DFT results

| crystal | symmetry | case | functional | remark | result |
|---|---|---|---|---|---|
| Ta4N5 | I4/m, #87 | interstitial F, p(HF) = p(H2) = 1 bar, assuming no compound formation | r²SCAN | not checked against measurements | log10 of the fluorine solubility (atoms per host atom) at 100 °C -42.1; log10 of the fluorine solubility (atoms per host atom) at 400 °C -25.5; log10 of the fluorine solubility (atoms per host atom) at 800 °C -17.7 |
| ditungsten carbide | P-31m, #162 | interstitial F, p(HF) = p(H2) = 1 bar, assuming no compound formation | r²SCAN | not checked against measurements | log10 of the fluorine solubility (atoms per host atom) at 100 °C -40.8; log10 of the fluorine solubility (atoms per host atom) at 400 °C -24.7; log10 of the fluorine solubility (atoms per host atom) at 800 °C -17.1 |
| vanadium carbide | Fm-3m, #225 | interstitial F, kick-out configuration with F on the C site, in equilibrium with 1 bar HF and 1 bar H2, provided no compound precipitates | r²SCAN | not checked against measurements; run without spin, though r2SCAN would give the crystal moments | log10 of the fluorine solubility (atoms per host atom) at 100 °C -39.7; log10 of the fluorine solubility (atoms per host atom) at 400 °C -23.7; log10 of the fluorine solubility (atoms per host atom) at 800 °C -16.2 |
| Ta5N6 | P63/mcm | interstitial F, under 1 bar of F2, if no compound forms | r2SCAN+rVV10 on rescaled r2SCAN geometries | not checked against measurements; the real crystal is probably full of vacancies, unlike this ideal one | log10 of the fluorine solubility (atoms per host atom) at 800 °C -2.8 |
| tantalum diboride | P6/mmm, #191 | interstitial F, p(HF) = p(H2) = 1 bar, assuming no compound formation | r2SCAN+rVV10 on rescaled r2SCAN geometries | not checked against measurements; the real crystal is probably full of vacancies, unlike this ideal one | log10 of the fluorine solubility (atoms per host atom) at 100 °C -85.4; log10 of the fluorine solubility (atoms per host atom) at 400 °C -49.5; log10 of the fluorine solubility (atoms per host atom) at 800 °C -32.8 |
| V | Im-3m | interstitial F, under 1 bar of F2, if no compound forms | PBEsol on rescaled r2SCAN geometries | not checked against measurements; run without spin, though r2SCAN would give the crystal moments; beyond the dilute limit, so only a formal value | log10 of the fluorine solubility (atoms per host atom) at 100 °C 23.3; log10 of the fluorine solubility (atoms per host atom) at 400 °C 11.2; log10 of the fluorine solubility (atoms per host atom) at 800 °C 5.6 |
| cobalt | P63/mmc, #194 | F at a vacancy trap site, ferromagnetic state, vacancies in thermal equilibrium, HF and H2 partial pressures both 1 bar, provided no compound forms | r2SCAN on rescaled RPBE geometries | not checked against measurements; this functional tends to overestimate metals' moments | log10 of the fluorine solubility (atoms per host atom) at 100 °C -41.3; log10 of the fluorine solubility (atoms per host atom) at 400 °C -24.4; log10 of the fluorine solubility (atoms per host atom) at 800 °C -16.5 |
| zirconium diboride | P6/mmm, #191 | interstitial F, p(F2) = 1 bar, compound formation neglected | r²SCAN | not checked against measurements | log10 of the fluorine solubility (atoms per host atom) at 100 °C -41.2; log10 of the fluorine solubility (atoms per host atom) at 400 °C -25.0; log10 of the fluorine solubility (atoms per host atom) at 800 °C -17.5 |